Computed values

r2SCAN predicts that monoclinic MgAlO(PO4) [P21/c] has a distance to the next valence band of 0.00 eV.

r2SCAN+U predicts that orthorhombic TlFeF3 [Cmmm] (remark: elastically unstable) has an elastic constant (C44) of 28.7 GPa, an elastic constant (C55) of 21.6 GPa and an elastic constant (C66) of -1.7 GPa.

r2SCAN gives Gd2P3N7 [P-421m] a hole mass (in the ab plane) of 1.9 m_e and a hole mass (along c) of 1.1 m_e.

r2SCAN predicts that monoclinic Rb3K2OsO6 [C2/m] has a nearest neighbours (Os–O) of 1.90 Å, a nearest neighbours (K–O) of 2.69 Å and a nearest neighbours (Rb–O) of 2.71 Å.

r2SCAN+rVV10 gives monoclinic La4BBrCl4 [C2/m] a colour CIELAB (L*) of 49, a colour CIELAB (a*) of -3, a colour CIELAB (b*) of 4 and a colour CIELAB (C*) of 5.

r2SCAN gives LT-Mg2NiH4 a field gradient Vzz (Ni) of -0.73 ×10²¹ V/m², a field gradient's asymmetry (Ni) of 0.50, a quadrupole coupling size (Ni) of 2.86 MHz and a highest NQR line (Ni) of 1.49 MHz.

r2SCAN gives rhombohedral Ta6Al7 [R-3m] an absorption of a small sphere in water (400 to 700 nm) of 12 μm²/μm³ and an absorption of a small sphere in water (700 to 1350 nm) of 5.1 μm²/μm³.

r2SCAN predicts that cubic Mg6CrS8 [Fm-3m] has a field gradient Vzz (Mg) of -0.12 ×10²¹ V/m², a field gradient's asymmetry (Mg) of 0.12, a quadrupole coupling size (Mg) of 0.577 MHz, a highest NQR line (Mg) of 0.173 MHz and a field gradient Vzz (Cr) of 0.00 ×10²¹ V/m².

r2SCAN predicts that rhombohedral MnPd6Au12 [R-3] has a volume of 17 Å³/atom.

r2SCAN+rVV10 predicts that Mg(ClO3)2·2H2O [P21/c] has a hole density of states mass of 3.5 m_e, an effective density of valence states at 300 K of 1.7e+20 per cm³ and a distance to the next valence band of 0.00 eV.

r2SCAN gives orthorhombic La6Co2Zn [Immm] a mean Bader basin volume (La) of 28.9 Å³, a mean Bader basin volume (Co) of 22.5 Å³ and a mean Bader basin volume (Zn) of 32.9 Å³.

r2SCAN predicts that tetragonal YPt6Ga [P4/mmm] has a states at the Fermi level per eV per atom of its element (Y 4d) of 0.14, a states at the Fermi level per eV per atom of its element (Pt 5d) of 0.80, a states at the Fermi level per eV per atom of its element (Ga 4s) of 0.020 and a states at the Fermi level per eV per atom of its element (Ga 4p) of 0.13.